| compound | space group | system | method | remark | result |
|---|---|---|---|---|---|
| Li7Mg5Ni4Ag2 | Cm | - | PBEsol | - | mean atomic volume 15 Å³ per atom |
| Ga3PAs2 (010) | Cmc21 | 10.2 Å thick | HSE06 | - | ionization potential 5.3 eV |
| Ba2PdGe | R3m | - | PET-MAD-S 1.6 (machine-learned potential) | - | K0 16 GPa |
| CoPSe (100) | Pca21 | 11.0 Å thick | HSE06 | - | ionization potential 5.6 eV |
| Zr4NbCN4 | Cm | neutral point defect C_i, 30-atom supercell, referenced to the pure elements | r2SCAN+SOC | doubtful: it includes the strain energy of another functional's geometry | energy of formation 4.1 eV |
| CaMgCu (10-10) | P-62m | 19.5 Å thick | r2SCAN+D3(BJ)-ATM | doubtful | N(E) within ~0.2 eV of EF 0.550 states/eV per atom |
| IrSiTe | P21/c | - | HSE06 | - | unit-cell edge length a 6.308 Å; cell parameter along the b axis 6.259 Å; cell length c 6.331 Å; crystallographic density Dx 10.10 g/cc; average nearest-neighbor distance 2.454 Å; lattice parameter β (conventional cell) 113.8 degrees |
| AgGa2Al5 | C2/m | neutral point defect v_Ga, 32-site supercell | HSE06 | - | N(E) within ~0.4 eV of EF 0.316 states/eV per atom |